Computed values

With harmonic transition-state theory on r2SCAN+rVV10//rev-vdW-DF2, we obtain for the reaction iPr-amd* → CH3CH(CH3)NCCH3* + CH3CH(CH3)N* on Al/Cu-terminated η2-CuAl(001) (axes b < c < a) (iPr-amd: N,N'-diisopropylacetamidinate) (remark: the same calculation in rev-vdW-DF2 missed its lab check on barriers) a log10 of the forward rate constant in s⁻¹ at 200 °C of -0.7, a log10 of the forward rate constant in s⁻¹ at 300 °C of 1.6, a log10 of the forward rate constant in s⁻¹ at 400 °C of 3.2 and a log10 of the backward rate constant in site⁻¹ s⁻¹ at 300 °C and unit coverages of 1.4.
With rev-vdW-DF2, we obtain for cyclo[CCCHCH(O)CH] adsorbed on Ir(100) a q_ads (Bader) of -0.92 e, a work function shift on adsorption at 1 adsorbate per 1.19 nm² of -0.60 eV and a highest harmonic vibrational frequency of the adsorbate of 3079 cm⁻¹.
With r2SCAN+rVV10, we obtain for the reaction Pd* + 2 Cl* + H2O(g) → Pd vacancy + PdCl(OH)(g) + HCl(g) at a top Pd atom (originally bonded to 4 Cl) on α-PdCl2(110) surface (1.55 nm² surface cell) (remark: this method missed its lab check on which materials etch; another spin state is close in energy) a ΔE_overall per atom removed of 6.08 eV.
Calculations on a C atom (in C10H9Co2O4; bonded to O and Co, and to 2 Ru and Al of the surface) of reacted dicobalt hexacarbonyl tert-butylacetylene (split into C10H9Co2O4 (on Al and Ru), 2 × CO (on Ru) and H (on Ru)) on clean (110)-oriented RuAl surface (adsorbate coverage of 1.00 per nm²) with PBEsol ΔSCF on r2SCAN+rVV10 geometries (remark: not checked against measurements; other products may be lower) yield a core-level C 1s binding-energy shift (relative to C bonded to O and Co in gaseous CCTBA, a mean over 6 such atoms, after adding the adsorbate-free surface's work function) of -2.85 eV.